## Si, W substitutional, charge 0, spin 1, about Td symmetry, nucleus: Si with 3 Si at 2.36 Å and 1 W at 2.45 Å, 2.45 Å from the atom with the most spin, mean of 4 alike
r²SCAN on HSE06 geometries results
remark: the isotropic part lacks core polarization
²⁹Si a_iso: 28.4 MHz
anisotropic HF interaction constant b for ²⁹Si (defined by A∥ = a + 2b): 0.63 MHz